| crystal | symmetry | method | remark | excess enthalpy over a mechanical mixture of Fm-3m K<sub>2</sub>WCl<sub>6</sub> and Fm-3m K<sub>2</sub>WBr<sub>6</sub> [meV per atom] |
|---|---|---|---|---|
| WK<sub>2</sub>Br<sub>3</sub>Cl<sub>3</sub> | Fmm2 | PET-OMat-S (machine-learned potential) | doubtful: the cell and its end members may not have kept one structure | 1.459 |
| WK<sub>2</sub>Br<sub>5</sub>Cl | I4mm | r²SCAN | doubtful: the cell and its end members may not have kept one structure | 2.038 |
| WK<sub>2</sub>BrCl<sub>5</sub> | I4mm | PBE | doubtful: the cell and its end members may not have kept one structure | 2.329 |